First-principles data

Formula & System & Theory & Remark & Nuclear quadrupole coupling constant C_Q of ²H [MHz] & Electric field gradient asymmetry parameter \\
\hline
am-InGaZnO$_{4}$ & H atom (neighbours Zn at 1.67 Å (which has 3 O), Zn at 1.73 Å (3 O); nearest O at 2.47 and 2.55 Å) at interstitial H (charge -1; as H on metal; nearest metals Zn at 1.7 Å, Zn at 1.7 Å, Zn at 2.6 Å, Zn at 2.8 Å and Zn at 3.3 Å) & LAK on r2SCAN geometries & such values missed their lab check, which had only other elements; a learned potential made the glass; usually not the lowest form at this charge; includes a lasting rearrangement of the glass & 0.071 & 0.15 \\